Simulation summary

Q: What does PET-OMAD-S (machine-learned potential) give for ordered In₀.₂Al₀.₈N (Imm2, no. 44)?
A: The volume is 11.4 Å³/atom.

Task: estimate the r2SCAN+D3(BJ) result for VPtS₃Se (P3m1, no. 156) (AFM, alternating (10-10) planes).
Answer: density 6.087 g/cm³ and mean distance to the nearest neighbour 2.391 Å

Q: What does r2SCAN+D3(BJ) give for Lu₂CCl₂ (R-3m, no. 166) ([1-100] axis strained uniaxially by -1%)?
A: The hole mass (harmonic mean over directions) is 1.023 m_e, the energy relative to the unstrained cell is 1.117 meV/atom and the uniaxial stress, positive in tension is -1.551 GPa.

Task: estimate the SCAN+rVV10 result for Ti₂WCu₆ (P6/mmm, no. 191).
Answer: volume 12.7 Å³/atom

Q: What does AM05 give for AgSc₂CSn (P4/mmm, no. 123) (remark: doubtful: it includes the strain energy of another functional's geometry)?
A: The formation energy is -0.35 eV/atom.

Q: What does DD-PBE0 give for ordered Rb₃OCl₀.₅Br₀.₅ (Cmmm, no. 65)?
A: The calculated band gap is 2.96 eV.

Task: estimate the MACE-MPA-0 (machine-learned potential) result for ZrTaCSn (P3m1, no. 156) (ordered P3m1 structure with 33% unlike-atom pairs).
Answer: bulk modulus 162 GPa

Q: What does PBEsol give for Co₂Ga₂Ge (P-3m1, no. 164)?
A: The formation energy is -0.32 eV/atom.